Calculated properties

Compound	System	Method	Remark	Result
TiSi2O6 in the amorphous state	reaction Ti-O + NH3 → Ti-NH2 + H-O of one molecule with one Ti-O bond, at one 1.82 Å bond picked for a low transition state, with the attacked Ti bonded to 6 O, and the leaving O to 1 Si and 1 Ti at an angle of 140° to the bond, at the transition state	r2SCAN+rVV10	a learned potential made the glass; other bonds change too; the attacked bond doesn't fully break	Bader charge on Ti at the site of attack 2.27 e; Bader charge q(O) of the leaving atom -1.42 e; q_Bader(N of the molecule) -1.40 e; net atomic charge of the transferred H from Bader analysis 0.59 e
amorphous TiO2	reaction Ti-O + CH3OH → Ti-OCH3 + H-O of one molecule with one Ti-O bond, at one 1.95 Å bond picked as typical, with the attacked Ti bonded to 6 O, and the leaving O to 3 Ti at angles of 107° and 135° to the bond, with the molecule beside it, before it reacts	r2SCAN+rVV10	a learned potential made the glass; other bonds change too	Bader charge on Ti at the site of attack 2.31 e; Bader charge q(O) of the leaving atom -1.21 e; q_Bader(O of the molecule) -1.26 e; net atomic charge of the transferred H from Bader analysis 0.66 e